Calculated properties

Formula	Space group	Method	Result
BaNi$_{3}$Si$_{2}$	P6$_{3}$/mmc	r2SCAN meta-GGA	mean net atomic charge of Ba from Bader analysis 1.18 e; mean net atomic charge of Ni from Bader analysis -0.45 e; mean net atomic charge of Si from Bader analysis 0.09 e
ScNiCuGa	F$\bar{4}$3m	r2SCAN meta-GGA	unscreened plasma energy of the conduction electrons 4.71 eV; lowest plasmon frequency 14.76 eV; plasmonic FOM (−Re ε/Im ε) at 633 nm 0.25; α$_{s}$ (opaque sample) 42 %; T$_{lum}$ (film thickness 10 nm) 36 %; average interband ε₂ between 800 and 2500 nm 33